{"compound": "rutile-structured TiO2 with Al-for-Ti and F-for-O substitutions (1 and 1, respectively, per 8-f.u. supercell)", "system": "(110) film commensurately strained to a SnO2 substrate, minimum-energy configuration among those examined, P1, ideal rutile axes ordered a ≤ b", "method": "DFT (LDA)", "remark": "the same calculation in PBEsol on the r2SCAN+rVV10 structure missed its lab check", "high-frequency dielectric constant along a": 6.06, "relative permittivity at optical frequencies for E ∥ b": 5.93, "ε^∞_cc": 6.17}